ordered In0.5Al0.5P [P-4m2], point defect N_i
functional: DFT-r2SCAN
distance from the N atom to its nearest neighbour, P (charge +1): 1.58 Å
distance from the N atom to its nearest neighbour, P (charge 0): 1.67 Å
distance from the N atom to its nearest neighbour, P (charge -1): 1.72 Å